* CdHfF$_6$ in P4/mmm, biaxially strained by -2.25% in the (001) plane, cell otherwise fixed: DFT (PBEsol) calculated E$_{gap}$ 0.00 eV